DFT results

| formula | symmetry | theory | R(450 nm) [%] | R(550 nm) [%] | R(633 nm) [%] | R(650 nm) [%] |
|---|---|---|---|---|---|---|
| tetragonal Zr2TiNbO | P4/mmm, No. 123 | DFT (r2SCAN) | 52 | 59 | 59 | 59 |
| tetragonal HfFeCoSi2 | I-4m2, No. 119 | DFT (r2SCAN) | 42 | 43 | 47 | 46 |
| orthorhombic TiNiRhCu | Pmmm, No. 47 | DFT (r2SCAN) | 65 | 69 | 67 | 66 |
| hexagonal FePt2 | P-62m, No. 189 | DFT (r2SCAN) | 56 | 56 | 60 | 60 |
| tetragonal V5Cr4Ir | P4/mmm, No. 123 | DFT (r2SCAN) | 59 | 57 | 56 | 56 |
| hexagonal Nd5Co21B4 | P6/mmm, No. 191 | DFT (r2SCAN) | 54 | 58 | 59 | 60 |
| tetragonal Hf2ZrIr | P4/mmm, No. 123 | DFT (r2SCAN) | 52 | 58 | 60 | 61 |
| tetragonal ScFe2Al4 | I4/mmm, No. 139 | DFT (r2SCAN) | 46 | 48 | 48 | 49 |
| trigonal Ba3In2Ga2Ge4 | P-3m1, No. 164 | DFT (r2SCAN) | 44 | 43 | 42 | 43 |
| tetragonal RhSn2 | I4/mcm, No. 140 | DFT (r2SCAN) | 47 | 56 | 57 | 57 |
| Hf2RuIr | Cmcm | DFT (r2SCAN) | 46 | 48 | 52 | 52 |
| cubic ScNi4Sb | F-43m, No. 216 | DFT (r2SCAN) | 64 | 63 | 60 | 59 |
| hexagonal Co2Al5 | P63/mmc, No. 194 | DFT (r2SCAN) | 46 | 52 | 53 | 52 |
| BaPtZnIn2 | P4/nmm | DFT (r2SCAN) | 48 | 65 | 66 | 67 |
| hexagonal ZrRuSi | P-62m, No. 189 | DFT (r2SCAN) | 52 | 54 | 54 | 54 |
| orthorhombic PtZr6N4 | Cmcm, No. 63 | DFT (r2SCAN) | 50 | 57 | 62 | 62 |
| Y4BiSb2As | P2/m | r²SCAN+rVV10 | 36 | 38 | 39 | 39 |
| tetragonal Ca2GaGe2 | P4/mbm, No. 127 | DFT (r2SCAN) | 50 | 50 | 51 | 51 |
| rhombohedral BaSrIrSi | R3m, No. 160 | r²SCAN+rVV10 | 42 | 48 | 45 | 43 |
| SrAu12 | I4/mmm | DFT (r2SCAN) | 45 | 61 | 72 | 74 |
| simple cubic Sb | - | r²SCAN+rVV10 | 94 | 94 | 93 | 93 |
| cubic Sr2ScSnO6 | Fm-3m, No. 225 | DFT (r2SCAN) | 7 | 5 | 3 | 2 |
| orthorhombic Sr2Ga5Sn | Cmcm, No. 63 | DFT (r2SCAN) | 60 | 57 | 55 | 55 |
| cubic ZrPdAgIn | F-43m, No. 216 | DFT (r2SCAN) | 37 | 40 | 43 | 46 |